r2SCAN run on Cu3Si (P63/mmc) finished: energy of the cheapest swap of two unlike atoms = 0.65 eV
r2SCAN run on Co₈MgZr₃ (R3m, no. 160) finished: energy of the cheapest swap of two unlike atoms = -0.16 eV
r2SCAN+rVV10 run on Sn₅Te₆ (C2/m, no. 12), elements: metals finished: energy of the cheapest swap of two unlike atoms = 1.35 eV
r2SCAN run on C₂TlZr₃ (P6₃/mmc, no. 194) finished: energy of the cheapest swap of two unlike atoms = 5.98 eV
r2SCAN run on IrNiTi (P6₃/mmc, no. 194) finished: energy of the cheapest swap of two unlike atoms = 1.03 eV
r2SCAN run on Ag₂CdSSe₃Sn (P1, no. 1), elements: metals finished: energy of the cheapest swap of two unlike atoms = 0.22 eV
r2SCAN run on NaTe₄Y (P4/nbm, no. 125) finished: energy of the cheapest swap of two unlike atoms = 0.99 eV
r2SCAN run on Bi2SiO5 (Cmc21) finished: energy of the cheapest swap of two unlike atoms = 2.32 eV
r2SCAN run on GaPSZn (R3m, no. 160) finished: energy of the cheapest swap of two unlike atoms = 0.72 eV
r2SCAN+rVV10 run on Bi₂Ca₂Mg (Cmc2₁, no. 36) finished: energy of the cheapest swap of two unlike atoms = 1.09 eV
r2SCAN run on chalcopyrite silver gallium telluride finished: energy of the cheapest swap of two unlike atoms = 1.12 eV
r2SCAN run on AgBO₄Zn₂ (I-42m, no. 121) finished: energy of the cheapest swap of two unlike atoms = 0.99 eV